{"formula": "MgBi2O6", "sg": "P42/mnm", "case": "(100) surface, 7.3 Å film", "xc": "r2SCAN", "ionization potential [eV]": 8.19}
{"formula": "Ge2 Ti1 V1", "sg": "Imm2, #44", "xc": "PBEsol", "transverse speed of sound in a polycrystal [km/s]": 2.327, "elastic Debye temperature [K]": 318.1}
{"formula": "NbWSe3Te", "sg": "P3m1", "case": "Sb substituting for Se (site 3 of 3), 1 in 12", "xc": "optB88-vdW", "remark": "doubtful: the average over energy may be far from the value at the Fermi level itself, and can even change the other way", "density of states within about 0.4 eV of the Fermi level [states/eV per atom]": 0.580}
{"formula": "Mg4 O5 Zn1", "sg": "Immm, #71", "xc": "rigid-ion Morse (force field)", "remark": "without LO-TO splitting", "highest zone-center phonon [cm-1]": 676}
{"formula": "(10-10) w-BN surface", "sg": "P6_3mc, #186", "case": "11.0 Å film", "xc": "PBEsol", "mean distance to the nearest neighbour [Å]": 1.510, "distance between the film's outermost nuclei [Å]": 9.419, "shortest distance between two atoms [Å]": 1.390}
{"formula": "S1 Se3 Sn2", "sg": "Cm, #8", "case": "nanosheet, 2 layers", "xc": "r2SCAN+D3(BJ)", "hole mass (harmonic mean over directions) [m_e]": 0.380}
{"formula": "MnCo6Pt", "sg": "P4/mmm", "xc": "PBE", "remark": "doubtful: it includes the strain energy of another functional's geometry", "formation energy [eV/atom]": 0.09}
{"formula": "(110) Bi2 In2 Ni3 surface", "sg": "C2/m, #12", "case": "7.9 Å film", "xc": "PBEsol", "remark": "doubtful: it includes the strain energy of another functional's geometry", "surface energy [J/m2]": 1.00}
{"formula": "(100) Bi1 Sb1 Sr4 surface", "sg": "I4mm, #107", "case": "7.5 Å film", "xc": "PBEsol", "mean distance to the nearest neighbour [Å]": 3.374, "distance between the film's outermost nuclei [Å]": 6.313, "shortest distance between two atoms [Å]": 3.204}
{"formula": "C1 N1 V2", "sg": "P4/mmm, #123", "case": "tungsten substituting for vanadium (next to 4 C and 2 N), 1 in 16", "xc": "r2SCAN", "lattice constant a [Å]": 2.928, "lattice constant c [Å]": 4.151, "mean distance from the doped site to its 6 nearest neighbours [Å]": 2.104, "change in volume per atom [%]": 1.367}
{"formula": "3R-GaSe", "case": "nanosheet, 1 layer", "xc": "PBEsol+D3(BJ)", "cleavage energy [J/m2]": 0.47}
{"formula": "Si2CGe", "sg": "Pmm2", "case": "P substituting for Si (next to 4 Ge), 12.5% P", "xc": "optB88-vdW", "density of states within about 0.4 eV of the Fermi level [states/eV per atom]": 0.207}
{"formula": "Al5 As2 P3", "sg": "R3m, #160", "case": "neutral aluminum antisite on the arsenic site (site 2 of 2), 30-atom cell, from the pure elements", "xc": "PBEsol", "formation energy [eV]": 3.70}
{"formula": "(110) Hf1 N3 Ti2 surface", "sg": "I4/mmm, #139", "case": "4.4 Å film", "xc": "PBE", "work function [eV]": 2.50}
{"formula": "H2 Mg1 Ni1", "sg": "P4/mmm, #123", "case": "neutral nickel-site vacancy, under +1% of biaxial strain in the (001) plane (on the ordered crystal's own axes), 32-atom cell", "xc": "PBEsol", "density of states within about 0.4 eV of the Fermi level [states/eV per atom]": 0.161}
{"formula": "SnGeO4", "sg": "Cmmm", "case": "(100) surface, 12.9 Å film", "xc": "LDA", "ionization potential [eV]": 8.19}
{"formula": "Sb2 Se1 Te2", "case": "nanosheet", "xc": "PBE", "remark": "doubtful", "ionization potential [eV]": 5.25}
{"formula": "AuSb2", "sg": "Pa-3", "case": "Pb substituting for Sb, 1 in 16", "xc": "PET-OMAD-S (machine-learned potential)", "substitution energy [eV]": 0.09}
{"formula": "LiMgOs2O6", "sg": "R32", "xc": "AM05", "remark": "doubtful: the cell and its end members may not have kept one structure", "energy of mixing from LiOsO3 and MgOsO3 in the R-3c structure [meV/atom]": -6.734}
{"formula": "Ge2 Nb1", "sg": "P3_212, #153", "case": "neutral niobium-site vacancy, 27-atom cell", "xc": "vdW-DF-cx", "density of states within about 0.4 eV of the Fermi level [states/eV per atom]": 0.366}
{"formula": "(11-20) 2H-ScCuO2 surface", "sg": "P6_3/mmc, #194", "case": "6.4 Å film", "xc": "PBEsol", "mean distance to the nearest neighbour [Å]": 1.855, "distance between the film's outermost nuclei [Å]": 4.745, "shortest distance between two atoms [Å]": 1.804}
{"formula": "La2Pd2ZnSn", "sg": "Pc", "case": "neutral Sn vacancy, 24-atom cell, from the pure elements", "xc": "r2SCAN", "remark": "doubtful: it includes the strain energy of another functional's geometry", "formation energy [eV]": 1.81}
{"formula": "H4 Hf1 Ti1", "sg": "R-3m, #166", "xc": "PET-MAD-S 1.6 (machine-learned potential)", "remark": "without LO-TO splitting", "highest zone-center phonon [cm-1]": 1377}
{"formula": "V3 Zr1", "sg": "Fm-3m, #225", "xc": "PBE", "density of states within about 0.4 eV of the Fermi level [states/eV per atom]": 1.804, "highest zone-centre vibration of the computed cell [cm⁻¹]": 226.4, "Drude plasma energy (mean over directions) [eV]": 6.106, "resistivity times mean free path, ρλ (mean over directions) [10⁻¹⁶ Ω m²]": 4.989, "energy of mixing from V and Zr in the Im-3m structure [meV/atom]": 172.6}